DFT results

compound & symmetry & method & mobility of holes at 600 K by AMSET [cm²/(V s)] & peak power factor with holes at 600 K by AMSET [μW/(cm K²)] & Seebeck coefficient with 10¹⁹ holes per cm³ at 600 K by AMSET [μV/K] & peak figure of merit with holes at 600 K for an assumed lattice & mobility of holes at 600 K by AMSET along the second-best axis [cm²/(V s)] & rate at which polar phonons scatter holes in the pure crystal at 600 K [per ps] \\
\hline
Zn4SeS3 & R3m & AMSET without the carriers' screening of phonons (r2SCAN's bands fitted to HSE06's, with spin-orbit coupling) & 14 & 3.5 & 334 & 0.17 & 21 & 159.3 \\